Simulation summary

anatase titanium dioxide, Ni-for-Ti substitution, charge -2, spin 1, about D2d symmetry, nucleus: Ti with 6 O at 1.86 to 2.03 Å, 2.99 Å from the atom with the most spin, mean of 4 alike
functional: r²SCAN on HSE06 geometries
remark: not checked against measurements
e²qQ/h of ⁴⁷Ti: -8.09 MHz

iridium oxide (IrO2) (P42/mnm), (110) surface, rutile-type, O atom 2.40 Å beneath the top atom of a 15.9 Å slab with two oxygen-terminated surfaces, cut across a 0.74 Å interlayer gap, geometry optimized in the 1×1 cell
functional: r2SCAN
remark: may be of another magnetic state
outward displacement from the ideal bulk position: 0.01 Å
lateral atomic relaxation from the bulk-truncated position: 0.00 Å
net Bader charge: -0.92 e
minimum O-Ir distance: 1.957 Å

the reaction AlH(CH3)2* → Al(CH3)2* + H* on Al-terminated Al3Ti(110) precovered with 15.0 F per nm², 1.4 nm² cell
functional: RPBE//rev-vdW-DF2
remark: the layer has a lower arrangement that the search missed; the saddle has no imaginary mode on a rigid slab; the surface itself rearranges; may include a further rebuilding of the surface; any barrier to entering the layer is left out
transition-state energy referenced to the vapor-phase reactant: 0.02 eV

threefold-coordinated Si atom with one dangling bond and three O neighbours, near the interface between SiO2 and Si(110), 4.3 Å into the amorphous SiO2 from interface 2, total charge 0, reaction: Si• + H2O → Si-OH + H
functional: HSE06
remark: one path at one site in one model; an end point may not be fully relaxed; the path dips below its start; not checked against measurements
energy of the initial state with respect to the neutral dangling bond plus free H2O: 0.10 eV

ordered Hf0.5Zr0.5O2 (Pc), Pt-for-Hf substitution, polar orthorhombic phase, Hf and Zr in alternate (001) planes, charge -3, spin 1/2, about C1 symmetry, nucleus: Zr with 7 O at 2.02 to 2.33 Å and 1 Pt at 2.77 Å, 2.77 Å from the atom with the most spin
functional: HSE06
remark: not checked against measurements; this charge is never the stable one
⁹¹Zr nuclear quadrupole coupling constant (NQCC): -34.7 MHz
asymmetry parameter η: 0.39

titanium disilicide (TiSi2) (Fddd), Mg randomly substituted for Ti, concentration 19% on the titanium sublattice, 6.2 per 100 sites overall
functional: r²SCAN on PBEsol geometries
approximate relative contribution of titanium to the PDOS at E_F: 74 %
approximate relative contribution of silicon to the PDOS at E_F: 26 %
approximate relative contribution of magnesium to the PDOS at E_F: 0.0 %

a-In–Ga–Zn–O with cation ratio In:Ga:Zn = 4:1:1, O atom (bonded to 1 In, 1 Ga and 2 Zn; 3.11 Å from the defect) at an O vacancy (charge +2; the missing O was bonded to 2 In, 1 Ga and 1 Zn; nearest metals Zn at 2.2 Å, Ga at 2.3 Å, In at 2.5 Å, In at 2.5 Å and Ga at 3.2 Å)
functional: r2SCAN
remark: not checked against measurements; a learned potential made the glass; includes a lasting rearrangement of the glass; without the cell's charged background, about 0.2 eV higher per unit of positive charge; with the core hole its sign may differ
initial-state O 1s core-level shift (CLS) from the mean O binding energy in the defect-free film: -0.03 eV
initial-state O 1s core-level binding energy shift relative to the same atom in the defect-free structure: -0.17 eV

In-Ga-O in the amorphous phase (In:Ga at. ratio 1:1), In atom (bonded to 5 O; to 6 O without the defect; 3.99 Å from the defect) at interstitial H (charge -1; as a hydroxyl; nearest metals Ga at 2.6 Å, In at 2.6 Å, In at 2.6 Å, Ga at 3.1 Å and In at 3.2 Å)
functional: r2SCAN
remark: not checked against measurements; a learned potential made the glass; it may ionize in a larger cell; metals trap two of the electrons, and in HSE06 such forms are almost never as stable as charge +1; includes a lasting rearrangement of the glass; without the cell's charged background, about 0.2 eV higher per unit of positive charge; with the core hole its sign may differ
initial-state In 1s core-level shift (CLS) from the mean In binding energy in the defect-free film: 0.27 eV
initial-state In 1s core-level binding energy shift relative to the same atom in the defect-free structure: 0.14 eV

3R-molybdenum disulfide (R3m), Ir-for-Mo substitution, best-case growth conditions for incorporation, μ_Ir = -0.39 eV and μ_Mo = -1.77 eV with the elemental standard states as zero
functional: r²SCAN+rVV10 with HSE06 band edges
remark: not checked against measurements
formation energy at the VBM for charge state +3: 2.95 eV
formation energy at the VBM for charge state +2: 2.56 eV
formation energy at the VBM for charge state +1: 2.43 eV
formation energy at the VBM for charge state 0: 2.99 eV
formation energy at the VBM for charge state -1: 3.82 eV
formation energy at the VBM for charge state -2: 5.26 eV

monoclinic HfO2 (P21/c), W on Hf's site next to interstitial H, charge +1, spin 1, about C1 symmetry, nucleus: Hf with 7 O at 2.04 to 2.25 Å, 3.36 Å from the atom with the most spin, the higher in isotropic coupling's size of 2 such
functional: r²SCAN on HSE06 geometries
remark: hardly checked against measurements for such a metal; the isotropic part lacks core polarization
A_iso(¹⁷⁷Hf): 9.62 MHz
¹⁷⁷Hf dipolar HFC A_dip (A∥ = A_iso + 2A_dip): 0.31 MHz

a-In–Ga–Zn–O with cation ratio In:Ga:Zn = 2:2:1, hydroxyl's O at interstitial H (charge +1)
functional: r²SCAN with half a core hole
remark: such values missed their lab check; a learned potential made the glass; some sites include a lasting rearrangement of the glass
mean O K-edge leading-edge position at 0.25 Mb for the 3 sites with 2 In and 1 Ga in the first coordination shell (1 eV broadening, calibrated to the experimental ZnO peak position): 533.83 eV
mean O K-edge leading-edge position at 0.25 Mb for the 4 sites with 2 In and 1 Zn in the first coordination shell (1 eV broadening, calibrated to the experimental ZnO peak position): 533.37 eV
O K-edge XAS onset energy averaged over the 4 sites coordinated by 3 In (at a cross section of 0.25 Mb, broadened by 1 eV, aligned to the experimental ZnO peak): 532.92 eV
mean O K-edge leading-edge position at 0.25 Mb for the 5 sites with 1 In and 1 Ga in the first coordination shell (1 eV broadening, calibrated to the experimental ZnO peak position): 533.60 eV
4-site average of the K-shell photoabsorption threshold E_th of O in a coordination environment of 1 In, 1 Ga and 1 Zn (0.25 Mb crossing, 1 eV smearing, calibrated to the experimental ZnO peak position): 534.16 eV
mean O K-edge leading-edge position at 0.25 Mb for the 3 sites with 1 In and 1 Zn in the first coordination shell (1 eV broadening, calibrated to the experimental ZnO peak position): 533.17 eV

Si-centred dangling bond with mixed Si₂Ge back-bonding in HfO2/SiO2/Si0.75Ge0.25(001) strained to Si, 0.4 Å into the Si0.75Ge0.25 from interface 1, the upper (001) face of Si0.75Ge0.25 against SiO2, total charge 0, reaction: Si-H + H2O → Si-OH + H2
functional: r²SCAN + harmonic transition-state theory
remark: one path at one site in one model; more than one step, with one saddle converged; the products have a lower arrangement; only H's modes are counted; no tunnelling; not checked against measurements
reverse H/D kinetic isotope effect at 125 °C: 2.3
reverse H/D kinetic isotope effect at 400 °C: 2.1

4H-silicon carbide, S-for-C substitution paired with F in an interstitial position, 4H polytype, charge 0, spin 1/2, on the hexagonal site of C, about Cs symmetry, nucleus: S with 4 Si at 2.16 to 2.25 Å and 1 F at 2.26 Å, part of the defect, 2.16 Å from the atom with the most spin
functional: HSE06
remark: probably depends on the cell's size; the isotropic part lacks core polarization
isotropic component of the sulfur-33 hyperfine interaction: 53.3 MHz
dipolar part T of the ³³S hyperfine tensor (A∥ = A_iso + 2T): 2.00 MHz

gaseous BMe2(CH2Ph), name: (benzyl)dimethylborane
functional: binary-encounter-Bethe (BEB) theory on G0W0 levels//ωB97X-D3(BJ)
remark: not checked against measurements
total electron-impact ionization cross section at 70 eV: 25.7 Å²
total electron-impact ionization cross section at 100 eV: 24.8 Å²
total electron-impact ionization cross section at 200 eV: 19.3 Å²
total electron-impact ionization cross section at 500 eV: 11.2 Å²
total electron-impact ionization cross section at 1000 eV: 6.76 Å²

layered hexagonal (held flat) GaN with Fe on 8.33% of the cation sites, stress-free, one quasi-random Ga44Fe4N48 cell
functional: r²SCAN+rVV10
remark: not checked against measurements
ΔE vs. wurtzite (B4): 449.5 meV per formula unit

amorphous In3GaZn2O8 capped with amorphous HfO2, Hf atom (bonded to 7 O at 2.05 to 2.52 Å; 4.7 Å from the defect's centre; 0.7 Å into the amorphous HfO2 from the interface) at an O vacancy with added H (charge +3; 1.1 Å into the amorphous In3GaZn2O8 from the interface) in a stack
functional: HSE06 ΔSCF
remark: atoms' shifts narrowly missed their lab check; one small model of the interface; includes a wider rearrangement of the stack; atoms move off their sites; the passivant doesn't stay bonded at the defect; the frozen core made Hf's shifts 21% too large in test molecules
core-level shift (CLS) of Hf 4f from its mean binding energy inside the pristine (defect-free) amorphous HfO2: 0.82 eV